First-principles data

- dissociation of adsorbed MoI into adsorbed Mo and I on Mo(110) with 14.3 preadsorbed Si atoms per nm², 1.12 nm² surface supercell: r²SCAN+rVV10//rev-vdW-DF2 (remark: the same calculation in rev-vdW-DF2 missed its lab check on clean surfaces' barriers; the surface itself rearranges; an adsorbed state may be short-lived; the layer rearranges into a higher form than its reference, and a lower one may exist) activation barrier relative to the adsorbed reactant 0.26 eV
- reaction Al(C2H5)(Cp)* → Al(Cp)* + C2H5* on Al-terminated θ-CuAl2(001): RPBE//rev-vdW-DF2 (remark: a bond is so stretched that an adsorbate may be little more than its pieces; the path may not begin at the reactant's pose) activation barrier relative to the adsorbed reactant 0.58 eV
- MoCl4(a) → MoCl3(a) + Cl(a) on the Si-terminated (110) face of Mo3Si: optB88-vdW//rev-vdW-DF2 (remark: the same calculation in rev-vdW-DF2 missed its lab check; it probably has a faster way to split) activation barrier relative to the adsorbed reactant 0.17 eV, transition-state energy relative to the gas-phase reactant -3.04 eV
- the reaction Ru(C2H5)Cp(CO)2* → Ru(CH3CH)Cp(CO)2* + H* on Ru(0001) precovered with 1.3 (Cp) per nm², 1.59 nm² cell: RPBE//rev-vdW-DF2 activation barrier relative to the adsorbed reactant 0.50 eV, transition-state energy relative to the gas-phase reactant 0.30 eV, transition-state energy relative to that on the clean surface, both referenced to the gas phase 0.18 eV